{"compound": "α-cristobalite SiO2(101) surface with 4.9 single silanol groups/nm²", "system": "reaction O-SiH2(NHtBu)* + MeOH → O-SiH2(OMe)* + tBuNH2 (co-reactant's ligand exchange; following O-H* + SiH2(NHtBu)2 → O-SiH2(NHtBu)* + tBuNH2; the grafted Si is bonded to one O of the surface), periodic cell with a 1.63 nm² cross section", "method": "r²SCAN+rVV10", "remark": "not checked against measurements; the by-product is still bonded", "reaction energy ΔEr before product desorption, referenced to the separated reactants [eV]": -0.42, "E_des of the gas-phase product [eV]": 0.28}
{"compound": "surface reaction HCHO_ads → CH2_ads + O_ads on Ir(111) with 2.9 × 10¹⁴ cm⁻² of preadsorbed CH2CHCH2", "system": "simulation cell of 1.03 nm² in the surface plane", "method": "rev-vdW-DF2", "remark": "not checked against measurements", "energy of reaction with all species adsorbed separately [eV]": -0.24}